First-principles data

| compound | theory | ETS relative to the gas-phase reactant [eV] |
|---|---|---|
| the reaction SiCl3CH3* → SiCl2CH3* + Cl* on Ni/Si-terminated NiSi(010) (axes b < a < c) | RPBE//rev-vdW-DF2 | 1.51 |